First-principles data

According to r2SCAN, chalcopyrite InCuTe<sub>2</sub> has a density of 5.94 g cm⁻³, a signed distance to the hull of all other phases (positive above) of -43 meV atom⁻¹ and a cohesion energy of 3.07 eV per atom. Experiment gives it a density of 6 g/cm³ (chalcopyrite) and a cohesive energy of 2.78 eV per atom (heat of atomization).
At the an optimally tuned hybrid (PBE-based) level, BiSbSe<sub>2</sub>S (space group P3m1, trigonal) shows an optimally tuned short-range exact-exchange fraction of 19.9 % and a WF spread Ω for the orbital used to tune the hybrid of 4.02 Å².